DFT results

At the GGA-PBEsol level, wurtzite AlN with Ca on 8.33% of the cation sites and Ti on 8.33% of the cation sites ((0001) film at -2% biaxial strain, one quasi-random Al40Ca4Ti4N48 cell) (remark: the same calculation in r2SCAN+rVV10 missed its lab check) shows an electronic dielectric constant in the basal plane of 5.11 and an ion-clamped dielectric constant parallel to c of 5.47.
According to r²SCAN, wurtzite Al$_{0.75}$Sc$_{0.25}$N containing 16.7 at.% yttrium relative to total cations ((0001) film, +1% epitaxial strain, one Al$_{28}$Sc$_{12}$Y$_{8}$N$_{48}$ SQS supercell) (remark: the same calculation in r2SCAN+rVV10 missed its lab check) has an electronic dielectric constant in the basal plane of 5.23 and an ion-clamped dielectric constant parallel to c of 5.42.
At the r²SCAN level, wurtzite GaN containing 16.7 at.% indium relative to total cations ((0001) film, 0% epitaxial strain, one Ga$_{40}$In$_{8}$N$_{48}$ SQS supercell) (remark: the same calculation in r2SCAN+rVV10 missed its lab check) shows an electronic dielectric constant in the basal plane of 5.72 and an ion-clamped dielectric constant parallel to c of 5.90.
At the r2SCAN+rVV10 level, wurtzite GaN with La on 33.3% of the cation sites ((0001) film at -1% biaxial strain, one quasi-random Ga32La16N48 cell) (remark: this method missed its lab check) shows an electronic dielectric constant in the basal plane of 6.87 and an ion-clamped dielectric constant parallel to c of 6.92.
At the r2SCAN+rVV10 level, wurtzite-type AlN with magnesium substituted on 25% and tantalum on 12.5% of the cation sites ((0001) film, -2% epitaxial strain, one Al$_{30}$Mg$_{12}$Ta$_{6}$N$_{48}$ SQS supercell) (remark: this method missed its lab check) shows an electronic dielectric constant in the basal plane of 4.74 and an ion-clamped dielectric constant parallel to c of 5.09.
At the GGA-PBEsol level, La-doped wurtzite Zn$_{0.67}$Mg$_{0.33}$O with La on 8.33% of cation sites and charge-compensating vacancies on 4.17% of cation sites (0 GPa, Zn$_{26}$Mg$_{16}$La$_{4}$O$_{48}$ quasirandom supercell, single configuration) (remark: the same calculation in r2SCAN+rVV10 missed its lab check) shows an electronic dielectric constant in the basal plane of 4.06 and an ion-clamped dielectric constant parallel to c of 4.17.
At the LDA level, wurtzite Al$_{0.75}$Sc$_{0.25}$N containing 8.33 at.% gallium relative to total cations ((0001) film, -1% epitaxial strain, one Al$_{32}$Sc$_{12}$Ga$_{4}$N$_{48}$ SQS supercell) (remark: the same calculation in r2SCAN+rVV10 missed its lab check) shows an electronic dielectric constant in the basal plane of 5.22 and an ion-clamped dielectric constant parallel to c of 5.47.
According to LDA, wurtzite AlN with Ca on 8.33% of the cation sites and Si on 8.33% of the cation sites ((0001) film at -1% biaxial strain, one quasi-random Al40Ca4Si4N48 cell) (remark: the same calculation in r2SCAN+rVV10 missed its lab check) has an electronic dielectric constant in the basal plane of 4.63 and an ion-clamped dielectric constant parallel to c of 4.85.
At the r²SCAN level, wurtzite AlN containing 16.7 at.% gadolinium relative to total cations ((0001) film, +2% epitaxial strain, one Al$_{40}$Gd$_{8}$N$_{48}$ SQS supercell) (remark: the same calculation in r2SCAN+rVV10 missed its lab check) shows an electronic dielectric constant in the basal plane of 4.86 and an ion-clamped dielectric constant parallel to c of 4.96.
At the LDA level, wurtzite GaN containing 25 at.% scandium relative to total cations ((0001) film, +2% epitaxial strain, one Ga$_{36}$Sc$_{12}$N$_{48}$ SQS supercell) (remark: the same calculation in r2SCAN+rVV10 missed its lab check) shows an electronic dielectric constant in the basal plane of 6.17 and an ion-clamped dielectric constant parallel to c of 6.31.
At the LDA level, Ge-doped wurtzite Zn$_{0.67}$Mg$_{0.33}$O with Ge on 2.08% of cation sites and charge-compensating vacancies on 2.08% of cation sites (0 GPa, Zn$_{30}$Mg$_{16}$GeO$_{48}$ quasirandom supercell, single configuration) (remark: the same calculation in r2SCAN+rVV10 missed its lab check) shows an electronic dielectric constant in the basal plane of 3.99 and an ion-clamped dielectric constant parallel to c of 4.06.
According to HSE, wurtzite-type AlN with zinc substituted on 4.17% and silicon on 4.17% of the cation sites (0 GPa, Al$_{44}$Zn$_{2}$Si$_{2}$N$_{48}$ quasirandom supercell, single configuration) (remark: the same calculation in r2SCAN+rVV10 missed its lab check) has an electronic dielectric constant in the basal plane of 4.18 and an ion-clamped dielectric constant parallel to c of 4.36.
At the r2SCAN+rVV10 level, wurtzite AlN containing 33.3 at.% yttrium relative to total cations ((0001) film, 0% epitaxial strain, one Al$_{32}$Y$_{16}$N$_{48}$ SQS supercell) (remark: this method missed its lab check) shows an electronic dielectric constant in the basal plane of 5.18 and an ion-clamped dielectric constant parallel to c of 5.25.
According to LDA, wurtzite GaN containing 33.3 at.% lutetium relative to total cations ((0001) film, +3% epitaxial strain, one Ga$_{32}$Lu$_{16}$N$_{48}$ SQS supercell) (remark: the same calculation in r2SCAN+rVV10 missed its lab check) has an electronic dielectric constant in the basal plane of 6.41 and an ion-clamped dielectric constant parallel to c of 6.56.
According to r2SCAN+rVV10, wurtzite GaN containing 41.7 at.% scandium relative to total cations ((0001) film, +1% epitaxial strain, one Ga$_{28}$Sc$_{20}$N$_{48}$ SQS supercell) (remark: this method missed its lab check) has an electronic dielectric constant in the basal plane of 5.87 and an ion-clamped dielectric constant parallel to c of 6.06.
According to GGA-PBEsol, wurtzite AlN with Sc on 33.3% of the cation sites, with the dopants filling whole columns along c (stress-free, Al32Sc16N48 cell) (remark: the same calculation in r2SCAN+rVV10 missed its lab check) has an electronic dielectric constant in the basal plane of 5.42 and an ion-clamped dielectric constant parallel to c of 5.67.
According to LDA, wurtzite GaN containing 8.33 at.% yttrium relative to total cations ((0001) film, +2% epitaxial strain, one Ga$_{44}$Y$_{4}$N$_{48}$ SQS supercell) (remark: the same calculation in r2SCAN+rVV10 missed its lab check) has an electronic dielectric constant in the basal plane of 6.07 and an ion-clamped dielectric constant parallel to c of 6.10.
At the r²SCAN level, wurtzite-type Al$_{0.75}$Sc$_{0.25}$N with magnesium substituted on 4.17% and zirconium on 4.17% of the cation sites (0 GPa, Al$_{32}$Sc$_{12}$Zr$_{2}$Mg$_{2}$N$_{48}$ quasirandom supercell, single configuration) (remark: the same calculation in r2SCAN+rVV10 missed its lab check) shows an electronic dielectric constant in the basal plane of 4.94 and an ion-clamped dielectric constant parallel to c of 5.17.
At the LDA level, wurtzite AlN containing 33.3 at.% scandium relative to total cations (0 GPa, Al$_{32}$Sc$_{16}$N$_{48}$ quasirandom supercell, single configuration) (remark: the same calculation in r2SCAN+rVV10 missed its lab check) shows an electronic dielectric constant in the basal plane of 5.35 and an ion-clamped dielectric constant parallel to c of 5.66.
According to GGA-PBEsol, wurtzite Al$_{0.75}$Sc$_{0.25}$N doped with Zn on 18.8% of cation sites and charge-compensated by vacancies on 6.25% of the N sites (0 GPa, Al$_{27}$Sc$_{12}$Zn$_{9}$N$_{45}$ quasirandom supercell, single configuration) (remark: the same calculation in r2SCAN+rVV10 missed its lab check) has an electronic dielectric constant in the basal plane of 5.53 and an ion-clamped dielectric constant parallel to c of 5.96.
At the GGA-PBEsol level, wurtzite GaN with Mg on 33.3% of the cation sites and Nb on 16.7% of the cation sites (stress-free, one quasi-random Ga24Mg16Nb8N48 cell) (remark: the same calculation in r2SCAN+rVV10 missed its lab check) shows an electronic dielectric constant in the basal plane of 6.40 and an ion-clamped dielectric constant parallel to c of 6.77.
At the r2SCAN+rVV10 level, wurtzite-type AlN with magnesium substituted on 16.7% and hafnium on 16.7% of the cation sites ((0001) film, -1% epitaxial strain, one Al$_{32}$Mg$_{8}$Hf$_{8}$N$_{48}$ SQS supercell) (remark: this method missed its lab check) shows an electronic dielectric constant in the basal plane of 4.76 and an ion-clamped dielectric constant parallel to c of 5.00.
At the r²SCAN level, wurtzite AlN containing 8.33 at.% boron relative to total cations ((0001) film, +2% epitaxial strain, one Al$_{44}$B$_{4}$N$_{48}$ SQS supercell) (remark: the same calculation in r2SCAN+rVV10 missed its lab check) shows an electronic dielectric constant in the basal plane of 4.32 and an ion-clamped dielectric constant parallel to c of 4.45.
According to r²SCAN, wurtzite GaN containing 16.7 at.% lutetium relative to total cations (0 GPa, Ga$_{40}$Lu$_{8}$N$_{48}$ quasirandom supercell, single configuration) (remark: the same calculation in r2SCAN+rVV10 missed its lab check) has an electronic dielectric constant in the basal plane of 5.63 and an ion-clamped dielectric constant parallel to c of 5.77.